Task: estimate the hybrid DFT (HSE06) result for a Ge_Al center in α-Al2O3 (M_tot = 1 μ_B at q = -2, M_tot = 0 μ_B at q = -3) (remark: one charge is never the lowest (negative U); such values missed their lab check).
Answer: full width at half maximum of the emission band at 0 K for hole capture at charge -3 0.61 eV

Q: What does DFT (r2SCAN) give for Mn on Ga's site in zinc-blende GaP (F-43m) (net spin 4 μB at charge 0 and 5 μB at charge -1) (remark: such values missed their lab check)?
A: The FWHM at 0 K of the luminescence from electron capture by a centre of charge 0 is 0.12 eV and the full width at half maximum of the emission band at 0 K for hole capture at charge -1 is 0.10 eV.